{"compound": "VMoSeTe3", "space_group": "P3m1", "system": "constrained to the WMoSeTe3 lattice", "method": "LDA", "remark": "doubtful", "density of electronic states g(E) within roughly 0.2 eV on either side of the Fermi level [states/eV per atom]": 0.444, "spin polarization near the Fermi level [%]": -4.55}
{"compound": "WO2", "space_group": "P42/mnm", "system": "on the lattice of PbO2", "method": "PBE", "density of electronic states g(E) within roughly 0.2 eV on either side of the Fermi level [states/eV per atom]": 1.150}
{"compound": "CoFe", "space_group": "Cmmm", "method": "PBE", "density of electronic states g(E) within roughly 0.2 eV on either side of the Fermi level [states/eV per atom]": 0.845, "spin polarization near the Fermi level [%]": -61.93, "largest local magnetic moment (spin contribution) [μ_B]": 2.589, "experimental value": "CoFe (Pm-3m): ordered moment = 2.9 μB (for Fe)"}
{"compound": "LiWO3", "space_group": "Pm-3m", "method": "PBEsol", "density of electronic states g(E) within roughly 0.2 eV on either side of the Fermi level [states/eV per atom]": 0.197}
{"compound": "PtCoSi2", "space_group": "Pmc2_1", "system": "-2.4% [100] uniaxial strain", "method": "LDA", "density of electronic states g(E) within roughly 0.2 eV on either side of the Fermi level [states/eV per atom]": 0.261, "energy relative to the unstrained structure [meV per atom]": 3.087, "σ (uniaxial, tension positive) [GPa]": -2.920}
{"compound": "AgCrSeTe", "space_group": "R3m", "system": "(0001)-plane biaxial strain: -1.5%", "method": "optB88-vdW", "density of electronic states g(E) within roughly 0.2 eV on either side of the Fermi level [states/eV per atom]": 0.477, "⟨vF⟩ [10⁵ m/s]": 3.501, "spin polarization near the Fermi level [%]": 97.55, "largest local magnetic moment (spin contribution) [μ_B]": 3.171, "energy relative to the unstrained structure [meV per atom]": 2.216, "direction-averaged in-plane stress σip (positive for tension) [GPa]": -0.810}
{"compound": "ordered Ta0.5Nb0.5Al3", "space_group": "P4/mmm", "system": "(001)-plane biaxial strain: +0.5%", "method": "WC", "density of electronic states g(E) within roughly 0.2 eV on either side of the Fermi level [states/eV per atom]": 0.132}
{"compound": "Ta3WC4", "space_group": "R-3m", "method": "PBE+rVV10L", "density of electronic states g(E) within roughly 0.2 eV on either side of the Fermi level [states/eV per atom]": 0.339}